Computed values

## amorphous WO3 with 4.1 OH per nm² (a model of tungsten's native oxide), aniline adsorbed, 1.46 nm² cell
ωB97M-V//r²SCAN+rVV10 results
remark: not checked against measurements; one patch of a glass that a learned potential made
molecular adsorption energy (negative if bound): -1.07 eV

## a-SiO2 slab with 4.1 surface OH per nm², H2O adsorbed on a full inhibitor layer of pivalic acid (bound by tBuCOOH + OH* → C5H9O2* + H2O; 2.8 per nm²), supercell area of 1.45 nm²
HSE06-D3(BJ)//r²SCAN+rVV10 results
remark: r2SCAN+rVV10 missed its lab check on layers' densities and losses; one patch of a glass that a learned potential made; the slab has a lower form
molecular adsorption energy (negative if bound): -0.46 eV

## a-Al2O3 slab with 7.2 surface OH per nm², CF3C2H4SH adsorbed, supercell area of 1.11 nm²
optB88-vdW//r²SCAN+rVV10 results
remark: not checked against measurements; one patch of a glass that a learned potential made; the slab has a lower form
molecular adsorption energy (negative if bound): -1.06 eV

## bare Ru(0001), butylamine adsorbed, 1.01 nm² cell
optB88-vdW//r²SCAN+rVV10 results
remark: not checked against measurements
molecular adsorption energy (negative if bound): -1.65 eV

## Cl/Si(100)-(2×1) at one Cl per dimer atom, tricarbonyl(2,3-dimethylbutadiene)ruthenium adsorbed, supercell area of 1.18 nm²
r²SCAN+rVV10 results
remark: not checked against measurements
molecular adsorption energy (negative if bound): -0.53 eV

## amorphous Si3N4 with 4.3×10¹⁴ cm⁻² NH2 and 4.3×10¹⁴ cm⁻² NH, HfCl4 adsorbed on a full inhibitor layer of 1,2-ethanedithiol (bound by ethanedithiol + NH2* → C2H5S2* + NH3; 3.4 per nm²), less one molecule per cell,, supercell area of 1.16 nm²
rev-vdW-DF2//r²SCAN+rVV10 results
remark: not checked against measurements; one patch of a glass that a learned potential made; the reference layer relaxed to a lower form; the slab has a lower form
molecular adsorption energy (negative if bound): -1.03 eV

## clean TiN(100), tetrakis(dimethylamido)zirconium adsorbed, supercell area of 1.16 nm²
r²SCAN+rVV10 results
remark: not checked against measurements
molecular adsorption energy (negative if bound): -3.19 eV

## a-HfO2 slab with 6.7 surface OH per nm², HfI4 adsorbed on a full inhibitor layer of aniline (bound by aniline + OH* → C6H6N* + H2O; 4.2 per nm²), less one molecule per cell,, supercell area of 1.19 nm²
rev-vdW-DF2//r²SCAN+rVV10 results
remark: not checked against measurements; one patch of a glass that a learned potential made
molecular adsorption energy (negative if bound): -0.55 eV

## clean tungsten (110) surface, acetic acid adsorbed, supercell area of 1.13 nm²
r²SCAN+rVV10 results
remark: the adsorbed molecule has a nearly broken bond
molecular adsorption energy (negative if bound): -2.12 eV

## clean copper (111) surface, tricarbonyl(2,3-dimethylbutadiene)ruthenium adsorbed on a full inhibitor layer of butanethiol (bound by BuSH → C4H9S* + ½ H2; 6.1 per nm²), less one molecule per cell,, supercell area of 1.48 nm²
optB88-vdW//r²SCAN+rVV10 results
remark: not checked against measurements
molecular adsorption energy (negative if bound): -0.81 eV

## clean molybdenum (110) surface, MoO2Cl2 adsorbed on a full inhibitor layer of C6H6 (bound by C6H6 → C6H5* + ½ H2; 2.6 per nm²), less one molecule per cell,, supercell area of 1.54 nm²
rev-vdW-DF2//r²SCAN+rVV10 results
remark: not checked against measurements
molecular adsorption energy (negative if bound): -5.06 eV

## clean iridium (111) surface, (dimethylamino)trimethylsilane adsorbed, supercell area of 1.02 nm²
rev-vdW-DF2//r²SCAN+rVV10 results
remark: this method missed its lab check on desorption
molecular adsorption energy (negative if bound): -1.08 eV